DFT results

1. cubic PtAl2 (platinum dialuminide) (No. 225), vanadium diffusion via vacancies, on Al's site, paired with a vacancy of Al: PBEsol on r²SCAN geometries (remark: not checked against measurements; activation energies built on it missed their lab check) migration barrier (in all three dimensions) 1.01 eV, top of the highest hop in which the guest moves (above the lowest guest-vacancy pair) 1.01 eV
2. hexagonal Ti5Si3 (pentatitanium trisilicide) (No. 193), Os diffusion via vacancies, on Ti's site, paired with a vacancy of Ti: optB86b-vdW on r²SCAN geometries (remark: not checked against measurements; activation energies built on it missed their lab check) migration barrier (along [001]) 3.09 eV, upper bound on the migration barrier (in all three dimensions) 3.66 eV, top of the highest hop in which the guest moves (above the lowest guest-vacancy pair) 3.09 eV
3. diffusion of the pair of substitutional Mg and a vacancy on Ti sites along the (011) twin boundary in C54 TiSi2, with a the shortest axis and c the longest: r2SCAN meta-GGA (remark: not checked against measurements) migration barrier (along [100]) 4.14 eV, migration barrier (along [01-1]) 2.94 eV, migration barrier in the easiest direction minus the bulk's -1.06 eV, migration barrier in the easiest direction minus the bulk's, plus the segregation energy -2.31 eV
4. MoC (P-6m2), Ga migration by the interstitial mechanism: RPBE on r²SCAN geometries (remark: not checked against measurements) migration barrier (within the (001) plane) 1.19 eV, upper bound on the migration barrier (in all three dimensions) 4.21 eV, solution energy at the highest saddle (against bulk Ga) 8.34 eV
5. diffusion of the interstitial F along the Σ5 (310)[001] symmetric tilt grain boundary in L12 Al3Sc: GGA-PBEsol (remark: not checked against measurements) migration barrier (along [1-30]) 1.23 eV
6. diffusion of the pair of substitutional C and a vacancy on N sites in bulk WC-type TaN: GGA-PBEsol (remark: not checked against measurements) migration barrier 4.08 eV
7. hexagonal HfB2 (hafnium diboride) (No. 191), Mn diffusion via vacancies, on Hf's site, paired with a vacancy of Hf: r2SCAN meta-GGA (remark: not checked against measurements; activation energies built on it missed their lab check) migration barrier (within the (001) plane) 5.34 eV, upper bound on the migration barrier (in all three dimensions) 8.82 eV, top of the highest hop in which the guest moves (above the lowest guest-vacancy pair) 2.32 eV
8. cubic TiRu (No. 221), Y diffusion via vacancies, on Ti's site, paired with a vacancy of Ti: optB86b-vdW on r²SCAN geometries (remark: not checked against measurements; an upper bound; activation energies built on it missed their lab check) migration barrier (in all three dimensions) 2.56 eV, top of the highest hop in which the guest moves (above the lowest guest-vacancy pair) 1.69 eV